Calculated properties

| crystal | symmetry | functional | remark | energy of mixing from Ba4N2FBr and Sr4N2FBr in the R-3m structure [meV/atom] |
|---|---|---|---|---|
| monoclinic Ba<sub>2</sub>Sr<sub>2</sub>N<sub>2</sub>FBr | P2/m | r2SCAN | doubtful: the cell and its end members may not have kept one structure | 30.47 |